At the PBEsol level, AgAlTe<sub>2</sub> in R-3m (remark: doubtful: it includes the strain energy of another functional's geometry) shows an energy of formation of -0.20 eV/atom.
According to HSE06@PBE, Li2NbBiO6 in R-3 (+2.25% biaxial strain in the (0001) plane, other dimensions held) has a theoretical smallest direct gap of 2.687 eV.